MnSe₄Ti₂ [No. 12], parallel spins by AM05 -> largest spin moment on one atom 3.573 μB
TiMnSb [P4/nmm] by r2SCAN+rVV10 (remark: doubtful: it includes the strain energy of another functional's geometry) -> formation energy -0.3 eV per atom